Ge$_{2}$Hf$_{2}$Nb (space group P4/mbm, No. 127)
functional: revTPSS
calculated energy gap: 0.00 eV

Hg$_{2}$Se$_{7}$Zn$_{5}$ (space group R3m, No. 160)
functional: PBEsol
remark: doubtful: the gap is so narrow that the bands may be crossed or inverted
calculated energy gap: 0.03 eV

C$_{2}$HfN$_{2}$Ti$_{3}$ (space group Pmmm, No. 47), -1% (001) biaxial strain
functional: MS2
calculated energy gap: 0.00 eV

GeNiV (space group P4/nmm, No. 129)
functional: r2SCAN
calculated energy gap: 0.00 eV

In$_{5}$Te$_{6}$ (space group C2/m, No. 12), -3% (010) biaxial strain
functional: HSE06
calculated energy gap: 0.00 eV

AlAs$_{4}$GaIn$_{3}$P (space group C2, No. 5), -4.5% (100) biaxial strain
functional: PBE0-1/3
calculated energy gap: 2.23 eV

AuBaFSe (space group P4/nmm, No. 129), at the lattice parameters of BaAgSeF
functional: HSE06
calculated energy gap: 1.41 eV

Bi$_{2}$GaIn (space group I$\bar{4}$2d, No. 122)
functional: HSE06
calculated energy gap: 0.00 eV

InNbO$_{4}$ (space group P2/c, No. 13)
functional: PBEsol
calculated energy gap: 3.22 eV

MgAl10O16 (space group R3m)
functional: evGW0@r2SCAN
calculated energy gap: 7.91 eV

Co$_{4}$CuTi$_{3}$ (space group R$\bar{3}$m, No. 166)
functional: HSE06
calculated energy gap: 0.00 eV

Ta3NbMo2 (space group I4/mmm), +1% biaxial strain in the (001) plane
functional: AM05
calculated energy gap: 0.00 eV

BaIrO$_{6}$Rh (space group P312, No. 149)
functional: optPBE-vdW
calculated energy gap: 0.00 eV

C$_{3}$GeSi$_{3}$ (space group R3m, No. 160), external pressure of 10 GPa
functional: MS-B86bl
calculated energy gap: 0.00 eV

Au$_{3}$La$_{2}$Sn$_{6}$ (space group I4mm, No. 107), at the lattice parameters of La$_{2}$Cu$_{3}$Sn$_{6}$
functional: PBEsol
calculated energy gap: 0.00 eV
experimental value: unstrained Au3La2Sn6 (La2Zn3Ge6 type, Cmcm): band gap = 0 eV (a metal, no gap)

CCl3F3Ge (space group C2/m), +1% uniaxial strain along [100]
functional: HSE06+D3
calculated energy gap: 6.46 eV